Mn2Pd3CuIn2 (R3m)
functional: r²SCAN
modulus of elasticity in shear: 41 GPa
tensile modulus: 110 GPa

Sr2Pt4As2P (I-4m2, tetragonal)
functional: r²SCAN
modulus of elasticity in shear: 26 GPa
tensile modulus: 72 GPa

AuSbTe (C2/c)
functional: r²SCAN
modulus of elasticity in shear: 20 GPa
tensile modulus: 47 GPa

CuSn2 (Fm-3m, cubic)
functional: r²SCAN
modulus of elasticity in shear: 13 GPa
tensile modulus: 36 GPa

TiTc2Sb (Fm-3m, cubic)
functional: GGA-PBEsol
modulus of elasticity in shear: 105 GPa
tensile modulus: 274 GPa

TiNbRu2 (Fm-3m)
functional: r²SCAN+rVV10
modulus of elasticity in shear: 85 GPa
tensile modulus: 228 GPa

CuMg2IrO6 (P1)
functional: r²SCAN
modulus of elasticity in shear: 69 GPa
tensile modulus: 180 GPa

Cu8NiGa7O16 (P1, triclinic)
functional: r²SCAN
modulus of elasticity in shear: 36 GPa
tensile modulus: 96 GPa